Computed values

When monoclinic K3PrTm2Te6 (C2/m, no. 12) is calculated with r²SCAN+rVV10, the avg. Bader vol. (K) is 22.3 Å³, the avg. Bader vol. (Pr) is 22.0 Å³, the avg. Bader vol. (Tm) is 16.8 Å³ and the avg. Bader vol. (Te) is 49.9 Å³.
We ran r2SCAN on cubic RhPdAs (F-43m, no. 216) and found that its absorption cross section per particle volume (C_abs/V) for a small sphere immersed in water, 400 to 700 nm is 19 μm²/μm³ and its absorption cross section per particle volume (C_abs/V) for a small sphere immersed in water, 700 to 1350 nm is 6.2 μm²/μm³.
We ran r2SCAN on monoclinic YAg2SbS4 (P2/m, no. 10) and found that its bulk modulus is 69 GPa.
We ran r2SCAN on orthorhombic MgHfZn6 (Amm2, no. 38) and found that its E_f is -0.15 eV/atom.
When MgGa4O7 (C2/c) is calculated with r²SCAN with spin–orbit coupling, the spin-orbit-induced spin splitting in the valence band is 0.00 meV, the valence-band linear Rashba/Dresselhaus spin-splitting coefficient is 0.00 eV Å, the conduction-band spin splitting is 0.00 meV and the spin-splitting coefficient αCB is 0.00 eV Å.
When tetragonal La2Rh3ZnP4 (P-4m2, no. 115) is calculated with r2SCAN, the R at λ = 450 nm is 40 %, the R at λ = 550 nm is 39 %, the R at λ = 633 nm is 43 % and the R at λ = 650 nm is 43 %.
When monoclinic SrZnNpO5 (C2/c, no. 15) is calculated with r2SCAN, the electron DOS mass mde is 5.2 mₑ, the 300 K effective density of conduction-band states NC is 3e+20 cm⁻³, the CB1–CB2 separation within the CBM spin channel is 0.00 eV, the valence band DOS mass is 40 mₑ, the effective density of states in the valence band at 300 K is 6.4e+21 cm⁻³ and the energy offset ΔE to the next same-spin valence band is 0.00 eV.
When orthorhombic LaYAu (Amm2, no. 38) is calculated with r2SCAN, the CIE L* is 80, the redness (a*) is 0.00, the CIELAB b* is 5 and the chroma C* is 5.
When tetragonal SrLaFeO4 (I4mm, no. 107) is calculated with r²SCAN+U, the pressure derivative of the band gap is -9.8 meV/GPa, the calculated derivative of the band gap with respect to ln V is 1.47 eV, the calculated hydrostatic deformation potential of the lowest direct gap (dE/d ln V) is 1.40 eV, the d ln M/d ln V is 0.12 and the K is 151 GPa.
We ran r²SCAN+rVV10 on monoclinic Pb2Cu10O4(SeO3)4Cl7 (Cm, no. 8) and found that its distance between the nearest selenium and oxygen atoms is 1.69 angstrom, its distance between the nearest copper and oxygen atoms is 1.86 angstrom, its distance between the nearest copper and chlorine atoms is 2.09 angstrom and its distance between the nearest lead and oxygen atoms is 2.40 angstrom.
When monoclinic Mn(CO3)(SO4) (P21/m, no. 11) is calculated with r²SCAN+U+rVV10, the mass density is 2.97 g/cm3.
We ran r2SCAN on tetragonal Y2Pd4Ga3Ge (P-4m2, no. 115) and found that its average Bader charge of Y is 1.79 e, its average Bader charge of Pd is -0.98 e, its average Bader charge of Ga is 0.15 e and its average Bader charge of Ge is -0.14 e.
When orthorhombic Ca2CdP2 (Cmc21, no. 36) is calculated with r2SCAN, the electron DOS mass mde is 0.76 mₑ, the 300 K effective density of conduction-band states NC is 1.7e+19 cm⁻³, the energy difference between the first and second conduction bands is 0.00 eV, the hole effective mass mp* is 0.51 mₑ, the valence band DOS mass is 0.63 mₑ and the effective density of states in the valence band at 300 K is 1.3e+19 cm⁻³.
We ran r2SCAN on monoclinic sodium strontium orthoborate (NaSrBO3) (P21/c, no. 14) and found that its pressure derivative of the band gap is 63.0 meV/GPa, its calculated derivative of the band gap with respect to ln V is -4.96 eV, its calculated hydrostatic deformation potential of the lowest direct gap (dE/d ln V) is -4.97 eV and its K is 78.8 GPa.
We ran r2SCAN on orthorhombic Sr2Au3Ga5 (Ibam, no. 72) and found that its average Bader charge of Sr is 1.42 e, its average Bader charge of Au is -1.13 e and its average Bader charge of Ga is 0.11 e.
When YTa3O9 (P1) is calculated with r2SCAN, the hole mass mh at 16 degrees from [10−1] is 5.8 mₑ, the mh* (17° from b*) is 7.4 mₑ and the hole mass mh at 21 degrees from [101] is 12 mₑ.
We ran r2SCAN on orthorhombic MgRuIn (Cmcm, no. 63) and found that its absorption cross section per particle volume (C_abs/V) for a small sphere immersed in water, 400 to 700 nm is 14 μm²/μm³ and its absorption cross section per particle volume (C_abs/V) for a small sphere immersed in water, 700 to 1350 nm is 6.1 μm²/μm³.
When orthorhombic AsPS3 (Ima2, no. 46) is calculated with r²SCAN+rVV10, the volume is 34.0 Å³/atom.
We ran r2SCAN on orthorhombic AgP2O6 (Cmcm, no. 63) and found that its avg. Bader vol. (Ag) is 15.5 Å³, its avg. Bader vol. (P) is 2.8 Å³ and its avg. Bader vol. (O) is 14.8 Å³.
When monoclinic SrNiSi2O6 (C2/c, no. 15) is calculated with r²SCAN+U, the electron DOS mass mde is 22 mₑ, the 300 K effective density of conduction-band states NC is 2.5e+21 cm⁻³, the CB1–CB2 separation within the CBM spin channel is 0.00 eV, the hole effective mass mp* is 7.1 mₑ, the valence band DOS mass is 5.0 mₑ and the effective density of states in the valence band at 300 K is 2.8e+20 cm⁻³.
We ran r2SCAN on hexagonal Mg3Bi (P63/mmc, no. 194) and found that its bare plasma frequency ωpl is 5.86 eV, its square root of the mean-square Fermi velocity is 9.24 ×10⁵ m/s, its ρλ is 13.7 ×10⁻¹⁶ Ω m², its minimum plasma energy ħω_p is 5.33 eV, its ωp,max is 6.78 eV and its resistivity–mean free path product along the best axis is 10.6 ×10⁻¹⁶ Ω m².
When tetragonal Hf2Pt3Ag (P4mm, no. 99) is calculated with r2SCAN, the bare plasma frequency ωpl is 4.67 eV, the square root of the mean-square Fermi velocity is 7.19 ×10⁵ m/s, the ρλ is 16.9 ×10⁻¹⁶ Ω m², the minimum plasma energy ħω_p is 4.00 eV, the ωp,max is 4.97 eV and the resistivity–mean free path product along the best axis is 14.6 ×10⁻¹⁶ Ω m².
We ran r2SCAN on tetragonal LaCu4 (I-4m2, no. 119) and found that its density of states at the Fermi level is 0.45 per eV per atom.
When orthorhombic Na2HoMoO4(PO4) (Ibca, no. 73) is calculated with r2SCAN, the absolute value of the nuclear quadrupole coupling constant of molybdenum is 2.51 MHz, the highest nuclear quadrupole resonance frequency of molybdenum is 0.692 MHz, the principal EFG component Vzz at the P site is 1.44 ×10²¹ V/m² and the ηQ(P) is 0.15.